Relaxed structures from a DFT study of Al(N(CH3)2)(C2H5)2 adsorbed on Al-terminated D023-ZrAl3(110)

They can include metastable forms and reference structures, such as a clean host or a free molecule. Learned potentials proposed many of the starting structures, and made any amorphous part.

A slab (Al67C6H16NZr18), relaxed in rev-vdW-DF2 with the first 48 atoms held:
108
Lattice="12.1265 0 0 -0.2084 12.1247 0 0 0 27.5" pbc="T T F"
Al 6.063 0 6
Al 0.993 1.01 6
Al 8.05 2.021 6
Al 2.979 3.031 6
Al 10.036 4.042 6
Al 4.966 5.052 6
Al -0.104 6.062 6
Al 6.952 7.073 6
Al 1.882 8.083 6
Al 8.938 9.094 6
Al 3.869 10.104 6
Al 10.925 11.114 6
Al 3.529 0.505 7.417
Zr 10.662 1.439 7.417
Zr 5.437 2.602 7.417
Al 0.444 3.537 7.417
Al 7.502 4.546 7.417
Zr 2.508 5.481 7.417
Zr 9.41 6.644 7.417
Al 4.416 7.579 7.417
Al 11.474 8.588 7.417
Zr 6.481 9.523 7.417
Zr 1.256 10.685 7.417
Al 8.389 11.62 7.417
Al 6.063 0 8.834
Al 0.993 1.01 8.834
Al 8.05 2.021 8.834
Al 2.979 3.031 8.834
Al 10.036 4.042 8.834
Al 4.966 5.052 8.834
Al -0.104 6.062 8.834
Al 6.952 7.073 8.834
Al 1.882 8.083 8.834
Al 8.938 9.094 8.834
Al 3.869 10.104 8.834
Al 10.925 11.114 8.834
Zr 3.451 0.581 10.25
Al 10.584 1.516 10.25
Al 5.515 2.525 10.25
Zr 0.522 3.46 10.25
Zr 7.423 4.623 10.25
Al 2.43 5.558 10.25
Al 9.488 6.567 10.25
Zr 4.495 7.502 10.25
Zr 11.396 8.665 10.25
Al 6.403 9.599 10.25
Al 1.334 10.608 10.25
Zr 8.467 11.543 10.25
Al 6.066 0.006 11.572
Al 8.043 2.021 11.573
Al 10.033 4.042 11.588
Al -0.097 6.064 11.588
Al 1.882 8.078 11.588
Al 3.868 10.11 11.586
Al 0.98 1 11.67
Al 2.969 3.013 11.723
Al 4.982 5.059 11.717
Al 6.957 7.081 11.685
Al 8.959 9.115 11.724
Al 10.9 11.093 11.724
Zr 10.63 1.45 13.04
Zr 9.439 6.638 13.036
Zr 6.469 9.555 13.04
Zr 1.258 10.656 13.031
Zr 5.427 2.604 13.113
Zr 2.52 5.474 13.063
Al 3.426 0.578 13.382
Al 0.5 3.47 13.403
Al 7.424 4.641 13.366
Al 4.489 7.521 13.425
Al 11.417 8.644 13.403
Al 8.44 11.571 13.421
Al 8.042 2.051 14.214
Al 10.031 4.049 14.237
Al -0.085 6.055 14.243
Al 1.889 8.066 14.239
Al 3.857 10.104 14.234
Al 5.821 12.121 14.212
Al 0.941 0.965 14.419
Al 6.999 7.129 14.443
Al 8.962 9.114 14.542
Al 10.906 11.092 14.543
Al 4.981 5.11 14.629
Al 2.902 3.031 14.661
Al 5.072 2.783 16.11
H 7.389 4.427 16.442
N 5.285 4.736 16.561
H 7.615 0.763 16.723
H 3.047 0.485 16.839
C 2.845 2.689 16.805
H 1.376 1.063 16.896
H 1.99 3.389 16.857
H 3.318 5.4 17.029
C 6.651 4.941 17.078
H 6.912 6.017 17.097
C 2.403 1.282 17.241
C 4.34 5.469 17.427
H 4.616 6.54 17.461
H 5.248 0.726 17.624
C 7.317 1.359 17.605
C 5.816 1.674 17.596
H 7.939 2.268 17.599
H 3.495 3.106 17.599
H 6.74 4.551 18.109
H 2.386 1.176 18.338
H 7.614 0.769 18.488
H 5.545 2.2 18.533
H 4.355 5.081 18.462

A slab (Al67C6H16NZr18), relaxed in rev-vdW-DF2 with the first 48 atoms held:
108
Lattice="12.1265 0 0 -0.2084 12.1247 0 0 0 27.5" pbc="T T F"
Al 6.063 0 6
Al 0.993 1.01 6
Al 8.05 2.021 6
Al 2.979 3.031 6
Al 10.036 4.042 6
Al 4.966 5.052 6
Al -0.104 6.062 6
Al 6.952 7.073 6
Al 1.882 8.083 6
Al 8.938 9.094 6
Al 3.869 10.104 6
Al 10.925 11.114 6
Al 3.529 0.505 7.417
Zr 10.662 1.439 7.417
Zr 5.437 2.602 7.417
Al 0.444 3.537 7.417
Al 7.502 4.546 7.417
Zr 2.508 5.481 7.417
Zr 9.41 6.644 7.417
Al 4.416 7.579 7.417
Al 11.474 8.588 7.417
Zr 6.481 9.523 7.417
Zr 1.256 10.685 7.417
Al 8.389 11.62 7.417
Al 6.063 0 8.834
Al 0.993 1.01 8.834
Al 8.05 2.021 8.834
Al 2.979 3.031 8.834
Al 10.036 4.042 8.834
Al 4.966 5.052 8.834
Al -0.104 6.062 8.834
Al 6.952 7.073 8.834
Al 1.882 8.083 8.834
Al 8.938 9.094 8.834
Al 3.869 10.104 8.834
Al 10.925 11.114 8.834
Zr 3.451 0.581 10.25
Al 10.584 1.516 10.25
Al 5.515 2.525 10.25
Zr 0.522 3.46 10.25
Zr 7.423 4.623 10.25
Al 2.43 5.558 10.25
Al 9.488 6.567 10.25
Zr 4.495 7.502 10.25
Zr 11.396 8.665 10.25
Al 6.403 9.599 10.25
Al 1.334 10.608 10.25
Zr 8.467 11.543 10.25
Al 8.049 2.026 11.587
Al 10.037 4.048 11.575
Al 12.015 6.064 11.579
Al 1.878 8.083 11.588
Al 3.875 10.105 11.588
Al 5.855 12.119 11.587
Al 1.013 1.032 11.723
Al 2.955 3.01 11.723
Al 4.953 5.043 11.671
Al 6.941 7.055 11.719
Al 8.953 9.101 11.716
Al 10.929 11.123 11.684
Zr 10.65 1.472 13.04
Zr 5.44 2.573 13.031
Zr 2.476 5.491 13.041
Zr 1.284 10.679 13.036
Zr 9.395 6.649 13.11
Zr 6.489 9.516 13.063
Al 3.471 0.56 13.401
Al 0.497 3.484 13.426
Al 7.404 4.617 13.388
Al 4.465 7.515 13.402
Al 11.395 8.679 13.368
Al 8.459 11.564 13.423
Al 8.04 2.023 14.234
Al 10.01 4.042 14.218
Al 12.01 6.087 14.223
Al 1.871 8.09 14.238
Al 3.884 10.098 14.243
Al 5.861 12.109 14.239
Al 4.915 5.01 14.417
Al 10.971 11.17 14.44
Al 1.016 1.028 14.541
Al 2.963 3.007 14.541
Al 6.868 7.071 14.649
Al 8.95 9.151 14.625
Al 8.99 6.855 16.133
H 11.343 8.485 16.454
N 9.239 8.8 16.569
H 5.515 4.979 16.803
C 6.84 6.731 16.83
H 5.95 7.389 16.829
H 7.213 4.563 17.047
H 7.27 9.472 17.017
C 10.607 9.018 17.076
H 10.869 10.095 17.06
H 9.746 4.65 17.203
C 6.449 5.318 17.288
H 10.988 5.875 17.32
C 8.292 9.56 17.411
H 8.561 10.632 17.407
C 9.904 5.71 17.48
H 7.433 7.202 17.641
H 10.701 8.664 18.117
H 6.26 5.276 18.373
H 8.31 9.208 18.459
C 9.56 5.919 18.963
H 8.508 5.677 19.176
H 9.722 6.961 19.281
H 10.173 5.285 19.624

A slab (Al67C6H16NZr18), relaxed in rev-vdW-DF2 with the first 48 atoms held:
108
Lattice="12.1265 0 0 -0.2084 12.1247 0 0 0 27.5" pbc="T T F"
Al 6.063 0 6
Al 0.993 1.01 6
Al 8.05 2.021 6
Al 2.979 3.031 6
Al 10.036 4.042 6
Al 4.966 5.052 6
Al -0.104 6.062 6
Al 6.952 7.073 6
Al 1.882 8.083 6
Al 8.938 9.094 6
Al 3.869 10.104 6
Al 10.925 11.114 6
Al 3.529 0.505 7.417
Zr 10.662 1.439 7.417
Zr 5.437 2.602 7.417
Al 0.444 3.537 7.417
Al 7.502 4.546 7.417
Zr 2.508 5.481 7.417
Zr 9.41 6.644 7.417
Al 4.416 7.579 7.417
Al 11.474 8.588 7.417
Zr 6.481 9.523 7.417
Zr 1.256 10.685 7.417
Al 8.389 11.62 7.417
Al 6.063 0 8.834
Al 0.993 1.01 8.834
Al 8.05 2.021 8.834
Al 2.979 3.031 8.834
Al 10.036 4.042 8.834
Al 4.966 5.052 8.834
Al -0.104 6.062 8.834
Al 6.952 7.073 8.834
Al 1.882 8.083 8.834
Al 8.938 9.094 8.834
Al 3.869 10.104 8.834
Al 10.925 11.114 8.834
Zr 3.451 0.581 10.25
Al 10.584 1.516 10.25
Al 5.515 2.525 10.25
Zr 0.522 3.46 10.25
Zr 7.423 4.623 10.25
Al 2.43 5.558 10.25
Al 9.488 6.567 10.25
Zr 4.495 7.502 10.25
Zr 11.396 8.665 10.25
Al 6.403 9.599 10.25
Al 1.334 10.608 10.25
Zr 8.467 11.543 10.25
Al 8.053 2.023 11.582
Al 10.032 4.036 11.584
Al 12.017 6.062 11.583
Al 1.884 8.09 11.571
Al 3.861 10.094 11.637
Al 5.85 12.12 11.56
Al 2.989 3.038 11.681
Al 4.986 5.075 11.724
Al 6.934 7.06 11.723
Al 8.948 9.102 11.715
Al 10.921 11.1 11.708
Al 1.02 1.033 11.755
Zr 10.658 1.424 13.04
Zr 5.461 2.6 13.038
Zr 2.493 5.495 13.047
Zr 9.408 6.622 13.047
Zr 6.475 9.536 13.041
Zr 1.251 10.669 13.1
Al 3.464 0.571 13.42
Al 0.527 3.437 13.381
Al 7.438 4.609 13.419
Al 4.447 7.564 13.399
Al 11.371 8.639 13.353
Al 8.447 11.557 13.372
Al 6.116 0.018 14.184
Al 8.075 2.021 14.231
Al 10.052 4.019 14.237
Al 12.001 6.045 14.233
Al 1.82 8.045 14.193
Al 3.967 10.155 14.41
Al 3.025 3.064 14.465
Al 4.976 5.083 14.546
Al 6.919 7.07 14.543
Al 8.931 9.097 14.532
Al 10.87 11.106 14.506
Al 0.921 0.994 14.846
Al 1.552 10.396 15.901
N 3.501 10.257 16.346
H 4.058 0.221 16.548
H 0.194 2.623 16.603
H 3.379 8.141 16.593
C 0.629 1.618 16.763
H 11.446 8.345 16.809
C 3.813 9.022 17.096
H 5.201 11.308 17.094
C 4.099 11.403 17.057
H 11.927 1.003 17.158
H 4.906 8.869 17.155
H 2.644 2.233 17.39
C 0.528 10.015 17.569
H 11.815 10.731 17.637
H 0.789 7.829 17.655
C -0.02 8.579 17.661
C 1.761 1.699 17.786
H 2.102 0.7 18.096
H 3.407 9.074 18.121
H 3.727 11.454 18.095
H 1.169 10.232 18.444
H 11.519 8.416 18.58
H 1.451 2.23 18.702

A slab (Al67C6H16NZr18), relaxed in rev-vdW-DF2 with the first 48 atoms held:
108
Lattice="12.1265 0 0 -0.2084 12.1247 0 0 0 27.5" pbc="T T F"
Al 6.063 0 6
Al 0.993 1.01 6
Al 8.05 2.021 6
Al 2.979 3.031 6
Al 10.036 4.042 6
Al 4.966 5.052 6
Al -0.104 6.062 6
Al 6.952 7.073 6
Al 1.882 8.083 6
Al 8.938 9.094 6
Al 3.869 10.104 6
Al 10.925 11.114 6
Al 3.529 0.505 7.417
Zr 10.662 1.439 7.417
Zr 5.437 2.602 7.417
Al 0.444 3.537 7.417
Al 7.502 4.546 7.417
Zr 2.508 5.481 7.417
Zr 9.41 6.644 7.417
Al 4.416 7.579 7.417
Al 11.474 8.588 7.417
Zr 6.481 9.523 7.417
Zr 1.256 10.685 7.417
Al 8.389 11.62 7.417
Al 6.063 0 8.834
Al 0.993 1.01 8.834
Al 8.05 2.021 8.834
Al 2.979 3.031 8.834
Al 10.036 4.042 8.834
Al 4.966 5.052 8.834
Al -0.104 6.062 8.834
Al 6.952 7.073 8.834
Al 1.882 8.083 8.834
Al 8.938 9.094 8.834
Al 3.869 10.104 8.834
Al 10.925 11.114 8.834
Zr 3.451 0.581 10.25
Al 10.584 1.516 10.25
Al 5.515 2.525 10.25
Zr 0.522 3.46 10.25
Zr 7.423 4.623 10.25
Al 2.43 5.558 10.25
Al 9.488 6.567 10.25
Zr 4.495 7.502 10.25
Zr 11.396 8.665 10.25
Al 6.403 9.599 10.25
Al 1.334 10.608 10.25
Zr 8.467 11.543 10.25
Al 8.052 2.022 11.563
Al 10.034 4.038 11.64
Al -0.105 6.059 11.561
Al 1.885 8.086 11.584
Al 3.867 10.102 11.584
Al 5.854 12.123 11.574
Al 0.999 1.031 11.716
Al 2.967 3.018 11.72
Al 4.985 5.065 11.724
Al 6.944 7.053 11.723
Al 8.95 9.103 11.717
Al 10.912 11.108 11.707
Zr 5.443 2.589 13.048
Zr 2.511 5.495 13.042
Zr 9.431 6.639 13.048
Zr 6.467 9.518 13.044
Zr 10.634 1.444 13.071
Zr 1.254 10.695 13.055
Al 3.459 0.573 13.421
Al 0.481 3.502 13.376
Al 7.492 4.571 13.418
Al 4.488 7.509 13.426
Al 11.404 8.671 13.42
Al 8.431 11.541 13.37
Al 8.029 1.964 14.205
Al -0.081 6.112 14.186
Al 1.89 8.095 14.233
Al 3.861 10.101 14.236
Al 5.834 12.109 14.214
Al 10.089 4.07 14.432
Al 0.988 1.033 14.534
Al 2.96 3.035 14.54
Al 4.994 5.051 14.548
Al 6.958 7.042 14.543
Al 8.936 9.095 14.537
Al 10.907 11.124 14.521
Al 10.089 1.789 16.293
N 10.179 3.791 16.399
H 0.18 3.8 16.515
H 7.375 1.643 16.613
H 8.21 0.108 16.73
H 8.086 4.074 16.693
H 11.533 5.367 16.902
H 9.078 5.536 16.94
H 11.473 11.082 16.908
C 8.291 1.174 17.024
C 11.438 4.267 17.005
C 9.044 4.441 17.091
H 0.403 1.334 17.201
C 11.505 1.063 17.526
C 11.231 11.684 17.809
H 11.47 4.025 18.081
H 10.23 11.362 18.136
H 9.08 4.239 18.175
H 11.364 1.612 18.479
C 8.219 1.291 18.561
H -0.171 11.36 18.576
H 8.181 2.339 18.89
H 7.317 0.797 18.961
H 9.088 0.828 19.052

A slab (Al67C6H16NZr18), relaxed in rev-vdW-DF2 with the first 48 atoms held:
108
Lattice="12.1265 0 0 -0.2084 12.1247 0 0 0 27.5" pbc="T T F"
Al 6.063 0 6
Al 0.993 1.01 6
Al 8.05 2.021 6
Al 2.979 3.031 6
Al 10.036 4.042 6
Al 4.966 5.052 6
Al -0.104 6.062 6
Al 6.952 7.073 6
Al 1.882 8.083 6
Al 8.938 9.094 6
Al 3.869 10.104 6
Al 10.925 11.114 6
Al 3.529 0.505 7.417
Zr 10.662 1.439 7.417
Zr 5.437 2.602 7.417
Al 0.444 3.537 7.417
Al 7.502 4.546 7.417
Zr 2.508 5.481 7.417
Zr 9.41 6.644 7.417
Al 4.416 7.579 7.417
Al 11.474 8.588 7.417
Zr 6.481 9.523 7.417
Zr 1.256 10.685 7.417
Al 8.389 11.62 7.417
Al 6.063 0 8.834
Al 0.993 1.01 8.834
Al 8.05 2.021 8.834
Al 2.979 3.031 8.834
Al 10.036 4.042 8.834
Al 4.966 5.052 8.834
Al -0.104 6.062 8.834
Al 6.952 7.073 8.834
Al 1.882 8.083 8.834
Al 8.938 9.094 8.834
Al 3.869 10.104 8.834
Al 10.925 11.114 8.834
Zr 3.451 0.581 10.25
Al 10.584 1.516 10.25
Al 5.515 2.525 10.25
Zr 0.522 3.46 10.25
Zr 7.423 4.623 10.25
Al 2.43 5.558 10.25
Al 9.488 6.567 10.25
Zr 4.495 7.502 10.25
Zr 11.396 8.665 10.25
Al 6.403 9.599 10.25
Al 1.334 10.608 10.25
Zr 8.467 11.543 10.25
Al 6.06 0 11.588
Al 8.056 2.021 11.588
Al 10.035 4.036 11.587
Al 12.02 6.066 11.585
Al 1.885 8.089 11.567
Al 3.862 10.105 11.579
Al 1.009 1.016 11.716
Al 2.985 3.039 11.681
Al 4.986 5.075 11.723
Al 6.93 7.053 11.723
Al 8.929 9.088 11.681
Al 10.919 11.098 11.713
Zr 5.465 2.598 13.036
Zr 2.495 5.513 13.035
Zr 9.412 6.616 13.033
Zr 6.451 9.533 13.043
Zr 10.669 1.431 13.06
Zr 1.245 10.687 13.116
Al 3.45 0.599 13.375
Al 0.515 3.477 13.418
Al 7.443 4.603 13.404
Al 4.468 7.528 13.421
Al 11.377 8.654 13.392
Al 8.441 11.556 13.405
Al 6.056 0.009 14.238
Al 8.066 2.016 14.243
Al 10.043 4.025 14.239
Al 12.014 6.061 14.23
Al 1.853 8.083 14.21
Al 3.86 10.135 14.222
Al 3.027 3.091 14.436
Al 8.89 9.054 14.436
Al 4.985 5.073 14.542
Al 6.934 7.049 14.543
Al 1.002 1.064 14.621
Al 10.865 11.11 14.617
Al 0.804 10.919 16.206
H 3.373 0.488 16.494
N 1.262 0.763 16.568
H 2.656 8.152 16.615
H 10.543 8.582 16.573
H 9.913 11.25 16.634
C 10.87 10.748 16.884
H 11.402 1.415 16.974
C 2.617 1.02 17.092
H 2.855 2.102 17.055
C 0.292 1.528 17.378
H 0.544 2.604 17.352
H 1.093 7.856 17.4
C 10.586 9.323 17.391
C 2.039 8.412 17.497
C 1.832 9.925 17.604
H 2.822 10.414 17.669
H 11.21 11.372 17.731
H 9.632 9.265 17.938
H 2.7 0.692 18.143
H 11.376 8.986 18.077
H 0.302 1.201 18.434
H 2.578 7.996 18.365
H 1.331 10.164 18.563
